Simulation summary

| compound | symmetry | method | result |
|---|---|---|---|
| orthorhombic CaMgAgAuCd | C222₁, no. 20 | r²SCAN+SOC | cell volume per atom 22.7 Å³/atom |
| tetragonal InHfZn | I4mm, no. 107 | GGA-PBEsol | cell volume per atom 18.9 Å³/atom |
| cubic SrHg₃F₈ | Pm3̄m, no. 221 | r²SCAN | heat of formation -2.27 eV/atom |
| rhombohedral CsLaSeTe | R3m, no. 160 | GGA-PBEsol | lowest optical-branch frequency at the BZ center (negative for an imaginary mode) 52.03 cm-1; orientation-averaged phonon thermal conductivity at room temperature 1.518 W/m·K; κL perpendicular to c at room temperature 1.711 W/m·K; κL along the c axis at room temperature 1.133 W/m·K; directionally averaged lattice thermal conductivity at room temperature without isotope scattering 1.524 W/m·K |